Computed values

With HSE12, we obtain for a (110)-oriented surface of ordered Mg₀.₈Zn₀.₂Ag in P4/mmm (slab thickness = 9.2 Å) (remark: doubtful: it includes the strain energy of another functional's geometry) a surface energy per unit area of 0.90 J m-2.
With r2SCAN meta-GGA, we obtain for a (100)-oriented surface of TaNbWSi₆ in Fmm2 (slab thickness = 6.9 Å) a surface energy per unit area of 2.21 J m-2.
Calculations on a (001)-oriented surface of NiAuSn₄ in P2₁/c (slab thickness = 13.2 Å) with DFT (PBEsol) yield a surface energy per unit area of 0.43 J m-2.
With r2SCAN meta-GGA, we obtain for a (100)-oriented surface of Zn₂In₃ in P4/mbm (slab thickness = 3.6 Å) a surface energy per unit area of 0.60 J m-2.
Calculations on the (001) surface of SrPtIn in P213 (7.0 Å film) with DFT-LDA (remark: doubtful: it includes the strain energy of another functional's geometry) yield a surface energy per unit area of 0.90 J m-2.
Calculations on a (001)-oriented surface of ZnAs₂ (zinc diarsenide) in P4₃2₁2 (slab thickness = 4.8 Å) with PET-OMAD-S (machine-learned potential) yield a surface energy per unit area of 0.41 J m-2.
Calculations on the (101) surface of Rb2TeCl2Br4 in I4/m (6.1 Å film) with HSE06 hybrid DFT yield a surface energy per unit area of 0.04 J m-2.
Calculations on a (001)-oriented surface of BaAg₂HfSe₄ in I222 (slab thickness = 12.8 Å) with SCAN (remark: doubtful: it includes the strain energy of another functional's geometry) yield a surface energy per unit area of 0.27 J m-2.
Calculations on the (110) surface of ScTiIrNi in F-43m (4.4 Å film) with DFT (PBEsol) yield a surface energy per unit area of 1.58 J m-2.
With r2SCAN meta-GGA, we obtain for the (100) surface of MnFe3Co in Imm2 (6.0 Å film) (remark: doubtful: it includes the strain energy of another functional's geometry) a surface energy per unit area of 1.83 J m-2.
With BEEF-vdW, we obtain for a (100)-oriented surface of BaIrRhSi₂ in I4̄m2 (slab thickness = 6.1 Å) (remark: doubtful: it includes the strain energy of another functional's geometry) a surface energy per unit area of 1.33 J m-2.
With r2SCAN+rVV10, we obtain for a (100)-oriented surface of W₈Cr in I4/mmm (slab thickness = 9.4 Å) a surface energy per unit area of 4.53 J m-2.
With r2SCAN meta-GGA, we obtain for a (112̄0)-oriented surface of TlCdSbCl₆ in P312 (slab thickness = 13.7 Å) a surface energy per unit area of 0.13 J m-2.
With DFT (PBEsol), we obtain for a (010)-oriented surface of Sn₂Si₅C in Cm (slab thickness = 3.9 Å) a surface energy per unit area of 0.90 J m-2.
Calculations on a (100)-oriented surface of ScSnTe in P4/nmm (slab thickness = 10.1 Å) with r2SCAN+SOC yield a surface energy per unit area of 0.79 J m-2.
Calculations on the (100) surface of Ca6GaAl in I4/mmm (5.2 Å film) with HSE06 hybrid DFT (remark: doubtful: it includes the strain energy of another functional's geometry) yield a surface energy per unit area of 0.55 J m-2.